Relaxed structures from a DFT study of the ligand transfer Cl* + HBr → Br* + HCl, which hands Br to a top Hf atom (originally bonded to 4 O and 3 Cl) on chlorinated monoclinic HfO2(-111), with 9.2 Cl per nm²

They can include metastable forms and reference structures, such as a clean host or a free molecule. Learned potentials proposed many of the starting structures, and made any amorphous part.

A slab (BrCl24HHf36O60), relaxed in r2SCAN+rVV10 with the first 42 atoms held:
122
Lattice="11.8704 0 0 -4.9449 11.0328 0 0 0 27.5" pbc="T T F"
Cl 4.511 2.11 6
Cl -1.092 5.788 6.001
Cl 5.171 9.465 6
Cl -0.351 2.509 6.469
Cl 5.913 6.187 6.468
Cl 0.31 9.863 6.469
Cl 7.944 3.608 6.684
Cl 2.34 7.286 6.684
Cl -3.265 10.963 6.684
Cl 7.888 0.628 6.99
Cl 2.283 4.305 6.99
Cl -3.322 7.982 6.99
O 10.39 0.469 8.192
Hf 9.594 2.335 8.177
O 4.785 4.146 8.191
Hf 3.989 6.012 8.177
O -0.821 7.824 8.192
Hf -1.616 9.69 8.177
Hf 3.752 2.41 8.281
Hf -1.853 6.087 8.281
Hf 4.413 9.765 8.281
O 4.139 0.48 8.472
O -1.466 4.158 8.473
O 4.799 7.835 8.473
Hf 6.124 0.074 8.667
Hf 0.519 3.752 8.666
Hf 6.784 7.429 8.666
O 1.78 2.051 8.759
O 8.045 5.729 8.76
O 2.44 9.406 8.759
Hf 0.452 0.42 8.874
Hf 6.717 4.098 8.874
Hf 1.112 7.775 8.874
O 5.896 2.092 9.122
O 0.29 5.77 9.121
O 6.556 9.447 9.121
O -0.585 2.196 9.509
O 5.681 5.873 9.509
O 0.076 9.551 9.509
O 8.383 2.891 9.671
O 2.777 6.569 9.671
O -2.828 10.246 9.671
O 3.761 2.921 10.389
O -1.846 6.6 10.388
O 4.419 10.276 10.389
O 6.624 0.19 10.748
O 1.019 3.867 10.747
O 7.284 7.546 10.747
O 0.23 0.289 10.985
O 6.494 3.965 10.986
O 0.89 7.645 10.985
Hf 5.44 2.031 11.282
Hf -0.168 5.711 11.284
Hf 6.098 9.388 11.284
O 4.192 0.41 11.452
O -1.413 4.087 11.451
O 4.852 7.764 11.451
Hf -0.273 2.315 11.622
Hf 5.992 5.993 11.622
Hf 0.388 9.67 11.624
Hf 8.527 3.477 11.667
Hf 2.922 7.155 11.667
Hf -2.683 10.832 11.667
O 9.672 1.692 11.827
O 4.067 5.367 11.83
O -1.538 9.047 11.828
Hf 8.431 0.061 11.983
Hf 2.821 3.74 11.979
Hf -2.781 7.418 11.981
O 1.755 1.82 12.295
O 8.02 5.498 12.293
O 2.415 9.174 12.298
O 7.238 1.907 12.517
O 1.632 5.586 12.515
O -3.972 9.264 12.518
O 4.497 2.843 12.885
O -1.109 6.522 12.882
O 5.158 10.2 12.883
O -0.12 2.905 13.642
O 6.139 6.58 13.642
O 0.538 10.261 13.643
O 8.845 3.584 13.749
O 3.242 7.259 13.75
O -2.366 10.943 13.752
O 7.975 0 14.148
O 2.373 3.68 14.143
O -3.236 7.356 14.145
Hf 1.546 1.677 14.412
Hf 7.814 5.355 14.41
Hf 2.208 9.031 14.415
O 0.209 0.058 14.51
O 6.473 3.734 14.501
O 0.867 7.414 14.504
Hf 7.734 2.02 14.573
Hf 2.126 5.702 14.571
Hf -3.48 9.377 14.574
O 9.719 1.622 14.804
O 4.111 5.297 14.826
O -1.494 8.979 14.805
Hf 4.503 3.367 14.976
Hf -1.106 7.048 14.993
Hf 5.161 10.724 14.996
O 3.461 1.632 15.12
Hf -1.353 3.443 15.136
O -2.139 5.306 15.109
Hf 4.915 7.12 15.141
O 4.128 8.982 15.108
Hf -0.694 10.799 15.137
Cl 5.981 1.476 16.267
Cl 0.38 5.144 16.266
Cl 6.644 8.823 16.272
Cl 0.312 2.166 16.606
Cl 6.591 5.844 16.597
Cl 0.972 9.528 16.605
Cl 8.591 3.259 16.808
Cl 2.972 6.947 16.8
Cl -2.619 10.613 16.811
Cl 3.763 3.651 17.299
Cl -1.825 7.343 17.283
Cl 4.43 11.023 17.282
H 4.51 5.229 18.948
Br 4.984 6.204 19.882
